Computed values

gas-phase proton-transfer reaction Ta(CH3O)3(NH2)2 + NH3 → Ta(CH3O)2(NH2)3 + CH3OH by transition-state theory with Eckart tunneling on ωB97M-V//ωB97X-D3(BJ) (remark: this method missed its lab check on rates) → log10 of the high-pressure-limit rate constant (cm³ molecule⁻¹ s⁻¹) at 100 °C -19.5, log10 of the high-pressure-limit rate constant (cm³ molecule⁻¹ s⁻¹) at 200 °C -18.2, log10 of the high-pressure-limit rate constant (cm³ molecule⁻¹ s⁻¹) at 300 °C -17.3, log10 of the high-pressure-limit rate constant (cm³ molecule⁻¹ s⁻¹) at 400 °C -16.6
amorphous Al2O3 between Mo(110) electrodes with 6.2 more O per nm², O atom (bonded to 2 Al at 1.72 to 1.88 Å and 1 Y at 2.17 Å; bonded to the added Y; 3.4 Å into the amorphous Al2O3 from the electrode's outer plane) at Y on Al's site (2.4 Å into the amorphous Al2O3 from the electrode's outer plane) in a stack by r2SCAN ΔSCF (remark: atoms' shifts narrowly missed their lab check; one small model of the interface; the stack has a lower, rebuilt form; the shift's zero is unsure by a few tenths of an eV) → O 1s XPS peak shift toward higher binding energy relative to the mean line of defect-free a-Al2O3 at 3–5.5 Å from the metal -1.03 eV
non-crystalline In–Ga–Zn oxide with [In]:[Ga]:[Zn] = 2:1:2, In atom (bonded to 5 O; to 6 O without the defect; 2.66 Å from the defect) at an O vacancy (charge 0; the missing O was bonded to 2 In, 1 Ga and 1 Zn; nearest metals Zn at 1.5 Å, Ga at 1.6 Å, In at 2.7 Å, In at 2.7 Å and Zn at 3.2 Å) by DFT (r2SCAN) (remark: such values missed their lab check, which had only other elements; a learned potential made the glass) → ¹¹⁵In quadrupolar coupling constant C_Q -330 MHz, electric-field-gradient (EFG) asymmetry η 0.41
reaction IrCp(CO)2* → IrCp(CO)* + CO* on Ir(100) by rev-vdW-DF2 (remark: this method puts whole depositions too far uphill; an adsorbate's ring lies on the surface, and has nearly left its metal) → reaction energy E_rxn, non-interacting separate adsorbates -0.41 eV
bare m-ZrO2(-111) with adsorbed MoOCl4, undissociated, 0.75 molecules/nm² by r2SCAN+rVV10 (remark: partly dissociated, with a bond stretched by over 18%) → shortest bond from adsorbate Cl to surface Zr 2.56 angstrom, shortest bond from adsorbate Mo to surface O 1.83 angstrom, largest Mo-Cl bond length change, adsorbed minus free molecule 0.413 angstrom, largest Mo-O bond length change, adsorbed minus free molecule 0.013 angstrom
Ru(0001)-p(2×2)-O (θ = 1/4, hcp sites), surface Ru atom (bonded to 9 Ru, and to W of the adsorbate; 1.3 Å below the adsorbate-free surface's top heavy atom) beside reacted WCl6 (split into Cl4W (on O and Ru) and 2 × Cl (on Ru)), surface concentration Γ = 0.99 nm⁻² by r2SCAN ΔSCF on r2SCAN+rVV10 geometries (remark: its lab check passed, but had no case like this; other products may be lower) → Ru 3d5/2 binding energy (referenced to the Fermi level, calibrated to one measured line) 279.82 eV, Ru 3d5/2 binding energy shift relative to the substrate peak -0.17 eV, initial-state term of ΔEB(Ru 3d5/2) relative to the substrate line -0.21 eV, relaxation contribution to the Ru 3d5/2 chemical shift with respect to the substrate peak 0.04 eV
freestanding (110)-oriented rutile TiO2 (P42/mnm) film 6 cation layers thick, 2×1 cell with bare faces: 1 Hf substituted for Ti, 38 Å² cell, dopant layer = 2nd cation layer from the surface by one-shot HSE06 on r2SCAN+rVV10 orbitals and geometries (remark: the same calculation in r2SCAN+rVV10 missed its lab check) → segregation energy from the film's middle (negative if favorable) -0.042 eV per Hf
one Mn atom dissolved in the fluorosilicate dielectric (SiOF) with 7% F, net charge +2, Fermi energy at midgap, cell average over ground-state sites by HSE06 on r2SCAN geometries (remark: not checked against measurements; the glass is a bond-switching model) → solution energy relative to an isolated Mn atom -1.34 eV
Nb3B4 (Immm), (010) top surface, current in that plane and perpendicular to [100], single crystal with fully diffuse surfaces by r2SCAN + a Boltzmann size-effect model (remark: not checked against measurements; its bulk resistivity comes from a calculation that missed its lab check) → electrical resistivity at T = 295 K for a square cross-section interconnect line with 5 nm width 35.0 μΩ·cm, electrical resistivity at T = 295 K for a square cross-section interconnect line with 10 nm width 23.1 μΩ·cm, electrical resistivity at T = 295 K for a square cross-section interconnect line with 20 nm width 17.1 μΩ·cm
amorphous In-Ga-Zn oxide (In:Ga:Zn = 3:2:1), H on metal at interstitial H (charge -1) by LAK on r2SCAN geometries (remark: such values missed their lab check, which had only other elements; a learned potential made the glass; some sites aren't minima in HSE06; some sites include a lasting rearrangement of the glass; most sites probably have a lower form) → avg. absolute ²H QCC (C_Q, 32 sites) 0.062 MHz, smallest absolute ²H quadrupole coupling constant C_Q among 32 sites 0.038 MHz, ²H C_Q magnitude (max. of 32 sites) 0.091 MHz, variability (1 SD) in the magnitude of the ²H QCC (C_Q) across 32 sites 0.015 MHz, size of the quadrupole coupling C_Q of ²H, mean over the 3 sites where it's bonded to 1 In 0.055 MHz, size of the quadrupole coupling C_Q of ²H, mean over the 10 sites where it's bonded to 2 In 0.058 MHz
single C adatom on the Zr(0001) surface by DFT (PBEsol) → distance to the closest Zr atom at the transition state for the easiest surface hop 2.10 angstrom, saddle-point height over the outermost atom of the clean surface, lowest-energy hopping path 0.87 angstrom, magnitude of the adatom's Hirshfeld spin moment at the transition state of the lowest-barrier hop 0.00 Bohr magnetons
unfunctionalized TiC(100), ordered monolayer of the thiol C6H6S (R-SH → RS* + ½ H2, R = phenyl), packing density 4.29 molecules/nm², 2 per supercell by rev-vdW-DF2 (remark: this kind of calculation missed its lab check; such tilts were far too large) → average chain tilt angle with respect to the surface normal 36 degrees
O-vacancy defect near the interface between SiO2 and Si(001), 0.3 Å on the silicon side of interface no. 1 by DFT (r2SCAN) (remark: one site in one model; one charge is only metastable; includes a wider rearrangement of the stack; its rebonding leaves an atom further out short of a bond; the same calculation in HSE06 missed its lab check) → thermodynamic charge-state transition energy (+2/+1) from the top of the silicon valence band -0.21 eV, thermodynamic charge-state transition energy (+2/0) from the top of the silicon valence band -1.58 eV
a-InGaZnO4 cooled at a rate of 270 × 10¹² K/s, In atom (with a share of the trapped electrons; neighbours O at 2.10, 2.14, 2.26, 2.29 and 2.61 Å; nearest metal Zn at 2.87 Å; 1.84 Å from the defect) at an O vacancy with one H 2.3 Å away (charge -1; as H on metal; the missing O was bonded to 2 In and 2 Zn; the metals nearest to the vacant site are Zn at 1.6 Å, In at 1.8 Å, Zn at 1.9 Å, In at 2.3 Å and Ga at 3.4 Å) by LAK on r2SCAN geometries (remark: such values missed their lab check, which had only other elements; a learned potential made the glass; it may ionize in a larger cell; metals trap two of the electrons, and in HSE06 such forms are almost never as stable as charge +1) → ¹¹⁵In quadrupolar coupling constant C_Q 326 MHz, electric-field-gradient (EFG) asymmetry η 0.78
SiN:H (Si-rich, amorphous, H content 13 at.%, model Si52N56H16), one N2 molecule, deepest energy well in a single cell, centered 2.36 Å from the closest atom of the undisturbed matrix, with a closest contact of 2.46 Å between N and H by r2SCAN+rVV10 (remark: not checked against measurements; the glass is a bond-switching model; for the intact gas, which may also react with the glass) → solution energy E_sol (gas-phase reference, negative = bound) -0.16 eV, zero-point energy (ZPE) contribution to the energy of solution 0.03 eV
amorphous Ta2O5 with 4.7 OH/nm², reaction O-AlMe(OiPr)* + H2O → O-Al(OH)(OiPr)* + CH4 (co-reactant's ligand exchange; following O-H* + AlMe2(OiPr) → O-AlMe(OiPr)* + CH4; the grafted Al is bonded to one O and one OH of the surface), lateral cell area of 1.27 nm² by transition-state theory on r2SCAN+rVV10 (remark: this method missed its lab check on barriers; one patch of a glass that a learned potential made) → lg(r/s⁻¹) per free surface site, gas → TS, 1 Torr, 100 °C -0.1, lg(r/s⁻¹) per free surface site, gas → TS, 1 Torr, 200 °C 0.3, lg(r/s⁻¹) per free surface site, gas → TS, 1 Torr, 300 °C 0.6, lg(r/s⁻¹) per free surface site, gas → TS, 1 Torr, 400 °C 0.8, log10 of the rate coefficient in s⁻¹ for crossing the barrier out of the adsorbed state at 100 °C 1.4, log10 of the rate coefficient in s⁻¹ for crossing the barrier out of the adsorbed state at 200 °C 3.8
hexagonal niobium nitride (P-6m2, no. 187), Pt at the N position by DFT (r2SCAN) (remark: not checked against measurements) → defect formation energy of dissolved Pt, chemical potentials set by bulk Pt and N2 9.24 eV
diamond-cubic germanium (Fd-3m, no. 227), Ti interstitial, at the measured lattice, charge +2, spin 1, about C3v symmetry, nucleus: Ge with 4 Ge at 2.44 to 2.45 Å, 5.02 Å from the atom with the most spin, mean of 3 alike by PBEsol on HSE06 geometries → local spin population from Voronoi analysis 0.008 electrons
Σ7 (321)[-111] symmetric tilt boundary in fcc Au doped substitutionally with Pb, boundary area 0.32 nm² per lead atom, laterally clamped tension normal to the boundary at 0 K, bicrystal with 44 sites, least width 5.1 Å, boundary spacing 12 Å, clean bicrystal length as gauge length, tension counted positive by DFT (PBEsol) (remark: a rearranged structure's, as it has already given way in part) → normal stress at 15% strain 9.8 GPa, normal stress at 15.75% strain 8.6 GPa, normal stress at 16.5% strain 8.9 GPa, normal stress at 18% strain 8.1 GPa, normal stress at 21% strain 8.1 GPa, normal stress at 24% strain 8.4 GPa
the reaction O2* → 2 O* on Rh(111) precovered with 1.3 hfac per nm², 1.57 nm² cell, hfac: hexafluoroacetylacetonate by harmonic transition-state theory on rev-vdW-DF2 (remark: this method missed its lab check on clean surfaces' barriers) → log10(k1/s⁻¹), forward step, T = 200 °C 11.7, log10(k1/s⁻¹), forward step, T = 300 °C 11.9, log10(k1/s⁻¹), forward step, T = 400 °C 12.1, 300 °C reverse rate constant per site at unit coverages, log10(k/s⁻¹) -10.6
2H-WS2 (P63/mmc) with a substitutional Fe_W density of 7.7×10²⁰ cm⁻³ (4.17% of the W sublattice), bulk layered host, neutral dopant superlattice, pristine r2SCAN+rVV10 lattice constants, dopant site symmetry -6m2, without spin-orbit coupling by TASK on r2SCAN+rVV10 geometries (remark: not checked against measurements; another form is close in energy, and other methods may prefer it) → energy change from undoped to doped crystal for the lowest majority-spin sublevel of the conduction band minimum 0.059 eV, share of spectral weight held by the lowest level resulting from the splitting of the majority-spin CBM 64 %, doping-induced shift of the second-lowest sublevel of the split conduction band edge (majority spin) 0.222 eV, majority-spin weight of the second-lowest level split from the CBM 22 %
4H-silicon carbide, S at the C position complexed with interstitial C, 4H polytype, charge +1, spin 1/2, on the hexagonal site of C, about C1 symmetry, nucleus: Si with 3 C at 1.80 to 1.85 Å and 1 S at 2.19 Å, 2.31 Å from the atom with the most spin by r2SCAN on HSE06 geometries (remark: the isotropic part lacks core polarization) → Si-29 contact hyperfine constant -60.1 MHz, anisotropic ²⁹Si hyperfine constant b (A∥ = a + 2b) -5.66 MHz
cubic carbon (Fd-3m, no. 227), Mg on a lattice site complexed with a lattice vacancy, total magnetic moment 1 μB for q = +1 and 0 μB for q = 0 by hybrid DFT (HSE06) (remark: the spin is unsure; may be a broken-symmetry spin state; from an extrapolated curve; such barriers missed their lab check, and real ones can be far lower) → classical activation energy for hole capture at charge 0, from the CC diagram 0.14 eV
hydroxylated monoclinic HfO2(-111) surface (2.3 terminal OH/nm², 2.3 bridging OH/nm²), surface O atom (bonded to 3 Hf, and to V of the adsorbate; 1.4 Å below the adsorbate-free surface's top heavy atom) beside the adsorbed product of the step O-H* + VO(OiPr)3 → O-VO(OiPr)2* + iPrOH, surface concentration Γ = 0.76 nm⁻² by r2SCAN+rVV10 (remark: the product may have lower forms) → d_min(O–Hf) 2.17 angstrom, longest O–Hf bond length 2.19 angstrom, O(surface)-V(adsorbate) bond distance 2.17 angstrom
CuAl (C2/m), interstitial N next to a vacancy of Al, vacancy on the 4i Al site whose nearest neighbor is Cu at 2.43 Å, cell with β = 125° by DFT (r2SCAN) (remark: not checked against measurements; a lower pair with a displaced host atom isn't counted; probably only metastable against splitting into two defects) → defect formation energy relative to the lowest-energy N site at the Cu-rich limit where a native defect becomes spontaneous 0.81 eV, defect formation energy relative to the lowest-energy N site at the Al-rich limit where a native defect becomes spontaneous 1.72 eV, E_f − E_f,min for N sites at mid-range chemical potentials 1.26 eV
P at the Cu(111)/B1-TaN(111) CSL interface (Ta termination), solute on the most compressed Cu site, one per 0.72 nm², 13:9 cell match, 13.9° rotation, TaN strain -2.3% and -2.3% by DFT (r2SCAN) (remark: not checked against measurements; an idealized interface, with no sites tried inside the TaN; the partner has distorted) → segregation energy relative to a substitutional site in bulk Cu (negative = favorable segregation) -1.15 eV
SiBCN (amorphous, 8 at% H, model formula Si28B24N54C8H10), one NO molecule by transition-state theory on rev-vdW-DF2 on r2SCAN+rVV10 geometries (remark: not checked against measurements; the glass is a bond-switching model; the search can miss sites where the gas takes an electron or reacts; may hold only below about 10^4 Pa; for the intact gas, which may also react with the glass; may be too low, as a cell with no path isn't counted; uncertain by an order of magnitude or more; a real film may be far more permeable; in some cells what the saddle joins is unconfirmed, or the barrier is only a lower bound for its path, or the top is approximate, as no saddle converged) → median log10 gas permeability over 4 cells (mol·m⁻¹·s⁻¹·Pa⁻¹, dilute limit, 25 °C) -30.0
rutile TiO2 with 1 Ti replaced by Ga and 1 by P in a supercell of 16 formula units, stress-free P1 cell, most stable atomic arrangement found, axes from the ideal rutile unit cell (a ≤ b) by DFT-LDA (remark: not checked against measurements; the rutile cell can't hold a distortion that may lower it; undoped rutile TiO2 comes out much too soft; includes local shifts around the defects) → average a-axis polar displacement of titanium atoms 0.001 angstrom, mean Ti polar displacement along the b axis 0.021 angstrom, average Ti polar off-centering along c 0.025 angstrom
reconstructed β-Si3N4(0001) without any termination, one impact of a neutral 50 eV Ar atom, incidence: normal, impact parameters: 1.78 Å (N, 0.8 Å deep) and 0.46 Å (Si, 1.9 Å deep), slab temperature: 0 K, depth origin: topmost host atom, positive downward by r2SCAN molecular dynamics (remark: one trajectory, not a mean) → projectile–nearest-atom separation at 0.8 fs 3.40 angstrom, projectile–nearest-atom separation at 5 fs 2.87 angstrom, projectile–nearest-atom separation at 9.2 fs 2.40 angstrom, projectile–nearest-atom separation at 13.5 fs 2.08 angstrom, projectile–nearest-atom separation at 18.1 fs 1.53 angstrom, projectile–nearest-atom separation at 20.3 fs 1.40 angstrom
HfSiO4 (I41/amd), Si on Hf's site next to Si on Hf's site, charge +2, C1 symmetry, local vibrational mode: the 3rd highest of 4 found about its light atoms, in a phonon gap by RPBE at r2SCAN's lattice (remark: its lab check passed, but had no case like this; further local modes may be missing) → mode frequency (harmonic) 725 1/cm
non-crystalline In–Ga–Zn oxide with [In]:[Ga]:[Zn] = 4:2:3, hydroxyl's O at interstitial H (charge -1; with two electrons trapped on metals) by HSE06 ΔSCF on r2SCAN geometries (remark: a learned potential made the glass; most sites may ionize in a larger cell; some sites include a lasting rearrangement of the glass; most sites are probably less stable than at charge +1) → 1-standard-deviation spread of the O 1s XPS chemical shift over 24 sites 0.44 eV
α-cristobalite SiO2(101) with 4.9 single silanols per nm², Ga atom (in C2H6Ga; bonded to H and C, and to 2 O of the surface) of the adsorbed product of the step O-GaEt2* → O-GaHEt* + CH2=CH2 (earlier: GaEt3 binds at O-H and loses Et as C2H6), coverage 0.61 per nm² by r2SCAN ΔSCF on r2SCAN+rVV10 geometries (remark: not checked against measurements; the product may have lower forms) → Ga 2p3/2 core-level shift (CLS) vs. gas-phase TEGa Ga bonded to 3 C 0.47 eV, initial-state part of the Ga 2p3/2 shift (relative to Ga bonded to 3 C in gaseous GaEt3) 0.74 eV, final-state (screening) part of the Ga 2p3/2 shift (relative to Ga bonded to 3 C in gaseous GaEt3) -0.27 eV